Calculated properties

According to r²SCAN ΔSCF on r²SCAN+rVV10 geometries, an S atom (in F3S; bonded to 3 F, and to Ge of the surface) of reacted SF4 (split into F3S (on Ge) and F (on Si)) on Si0.5Ge0.5(100)-2×1 with 1 ML of H (one on every dimer atom) (surface concentration Γ = 0.82 nm⁻²) (remark: not checked against measurements; one random arrangement of the alloy; other products may be lower) has an initial-state part of the S 2p3/2 shift (relative to S bonded to 4 F in gaseous SF4) of -3.11 eV.